{"formula": "Mo1 Ru1", "sg": "P6̄m2, No. 187", "case": "(112̄0)-oriented surface, 5.5 Å thin film", "xc": "PBE", "γ_surf [J/m^2]": 2.66}
{"formula": "Hf2Mo2CN", "sg": "Cmmm", "case": "(100) surface, 13.9 Å film", "xc": "PBEsol", "γ_surf [J/m^2]": 2.35}
{"formula": "Ta2VC3", "sg": "Immm", "case": "(010) surface, 8.7 Å film", "xc": "PBE", "remark": "doubtful: it includes the strain energy of another functional's geometry", "γ_surf [J/m^2]": 1.44}
{"formula": "P1 Sc1", "sg": "P6₃/mmc, No. 194", "case": "(112̄0)-oriented surface, 7.4 Å thin film", "xc": "PBE", "remark": "doubtful: it includes the strain energy of another functional's geometry", "γ_surf [J/m^2]": 1.43}
{"formula": "Ge1 S1 Se1 Sn1", "sg": "R3m, No. 160", "case": "(112̄0)-oriented surface, 8.0 Å thin film", "xc": "r2SCAN", "γ_surf [J/m^2]": 0.20}
{"formula": "L12 Ni3Fe", "sg": "Pm-3m", "case": "(111) surface, 10.2 Å film", "xc": "MACE-MPA-0 (machine-learned potential)", "γ_surf [J/m^2]": 2.30}
{"formula": "wurtzite GaP", "case": "(112̄0)-oriented surface, 11.6 Å thin film", "xc": "revPBE", "γ_surf [J/m^2]": 0.55, "experimental value": "GaP (zinc-blende, F-43m): surface energy 1.9 J/m² ((110) face)"}
{"formula": "B2 Co1 Ni1", "sg": "P2₁/m, No. 11", "case": "(100)-oriented surface, 3.7 Å thin film", "xc": "PET-OMat-S (machine-learned potential)", "γ_surf [J/m^2]": 2.35}
{"formula": "Bi2 O6 Sr1", "sg": "P3̄1m, No. 162", "case": "(112̄0)-oriented surface, 8.4 Å thin film", "xc": "PET-OMat-S (machine-learned potential)", "γ_surf [J/m^2]": 0.93}
{"formula": "N2 Si1 Zn1", "sg": "R3m, No. 160", "case": "(112̄0)-oriented surface, 9.1 Å thin film", "xc": "PW91", "remark": "doubtful: it includes the strain energy of another functional's geometry", "γ_surf [J/m^2]": 0.97}
{"formula": "L12 TiZn₃", "case": "(111)-oriented surface, 8.9 Å thin film", "xc": "optB86b-vdW", "remark": "doubtful: it includes the strain energy of another functional's geometry", "γ_surf [J/m^2]": 1.65}
{"formula": "In3 S1 Se1 Te1", "sg": "P3m1, No. 156", "case": "(112̄0)-oriented surface, 8.3 Å thin film", "xc": "PBEsol", "γ_surf [J/m^2]": 0.30}
{"formula": "GeSiO4", "sg": "P-421m", "case": "(100) surface, 6.5 Å film", "xc": "rigid-ion Morse (force field)", "γ_surf [J/m^2]": 1.90}
{"formula": "Sn3CGe2", "sg": "P3m1", "case": "(11-20) surface, 8.3 Å film", "xc": "PBE", "γ_surf [J/m^2]": 0.46}
{"formula": "Hf2 N3 Ti1", "sg": "P3̄m1, No. 164", "case": "(101̄0)-oriented surface, 8.1 Å thin film", "xc": "PBE", "remark": "doubtful: it includes the strain energy of another functional's geometry", "γ_surf [J/m^2]": 2.73}
{"formula": "V2CN", "sg": "P4/mmm", "case": "(110) surface, 10.3 Å film", "xc": "PBE", "γ_surf [J/m^2]": 1.04}
{"formula": "scheelite-type PbMoO₄", "case": "(001)-oriented surface, 12.0 Å thin film", "xc": "PET-OMat-S (machine-learned potential)", "γ_surf [J/m^2]": 0.19}
{"formula": "InGaNAs", "sg": "P3m1", "case": "(11-20) surface, 5.6 Å film", "xc": "PBE", "γ_surf [J/m^2]": 0.06}
{"formula": "Al1 B1 N2", "sg": "R3m, No. 160", "case": "(112̄0)-oriented surface, 4.3 Å thin film", "xc": "PBE", "γ_surf [J/m^2]": 1.57}
{"formula": "B20 RuGe", "sg": "P2₁3, No. 198", "case": "(001)-oriented surface, 7.3 Å thin film", "xc": "rev-vdW-DF2", "γ_surf [J/m^2]": 1.88}
{"formula": "WGeSn", "sg": "C2/m", "case": "(100) surface, 17.3 Å film", "xc": "PBE", "remark": "doubtful: it includes the strain energy of another functional's geometry", "γ_surf [J/m^2]": 0.83}
{"formula": "C1 Cr2 N1 Nb2", "sg": "P4mm, No. 99", "case": "(110)-oriented surface, 4.3 Å thin film", "xc": "r2SCAN", "γ_surf [J/m^2]": 2.10}
{"formula": "TiTaSi2", "sg": "P-6m2", "case": "(11-20) surface, 5.8 Å film", "xc": "PET-OMAD-S (machine-learned potential)", "γ_surf [J/m^2]": 1.95}
{"formula": "beta-GaAlO₃", "case": "(001)-oriented surface, 16.5 Å thin film", "xc": "PET-OMAD-S (machine-learned potential)", "γ_surf [J/m^2]": 2.10}
{"formula": "Ga1 Mn1 Sn1", "sg": "P4/nmm, No. 129", "case": "(100)-oriented surface, 4.0 Å thin film", "xc": "MACE-MPA-0 (machine-learned potential)", "γ_surf [J/m^2]": 0.85}
{"formula": "Al1 Cu1", "sg": "R3̄m, No. 166", "case": "(101̄0)-oriented surface, 6.4 Å thin film", "xc": "PBEsol", "γ_surf [J/m^2]": 1.14}
{"formula": "Mg1 O2 Zn1", "sg": "P3m1, No. 156", "case": "(112̄0)-oriented surface, 9.8 Å thin film", "xc": "SevenNet-l3i5 (machine-learned potential)", "γ_surf [J/m^2]": 1.10}
{"formula": "In1 N1", "case": "(101̄0)-oriented surface, 12.4 Å thin film", "xc": "MACE-MPA-0 (machine-learned potential)", "γ_surf [J/m^2]": 1.25}
{"formula": "C1 N2 Ti3", "sg": "C2/m, No. 12", "case": "(100)-oriented surface, 13.5 Å thin film", "xc": "LDA", "remark": "doubtful: it includes the strain energy of another functional's geometry", "γ_surf [J/m^2]": 3.77}
{"formula": "Nb1 O4 Ti1", "sg": "Cmmm, No. 65", "case": "(010)-oriented surface, 13.5 Å thin film", "xc": "PBE", "remark": "doubtful: it includes the strain energy of another functional's geometry", "γ_surf [J/m^2]": 0.48}
{"formula": "Cl6 Cs2 Ge1", "sg": "Fm3̄m, No. 225", "case": "(111)-oriented surface, 11.4 Å thin film", "xc": "LDA", "γ_surf [J/m^2]": 0.13}
{"formula": "N2 Sr1 Zn2", "sg": "P3̄m1, No. 164", "case": "(112̄0)-oriented surface, 3.6 Å thin film", "xc": "PBE", "γ_surf [J/m^2]": 0.90}